Simulation summary

* Si2CN4 [Aea2], interstitial Cr: HSE06 nearest-neighbour Cr–N distance, charge state +2 2.10 angstrom, nearest-neighbour Cr–N distance, charge state +1 2.22 angstrom, nearest-neighbour Cr–C distance, charge state 0 1.99 angstrom, nearest-neighbour Cr–C distance, charge state -1 2.02 angstrom, nearest-neighbour Cr–C distance, charge state -2 1.94 angstrom, nearest-neighbour Cr–C distance, charge state -4 1.95 angstrom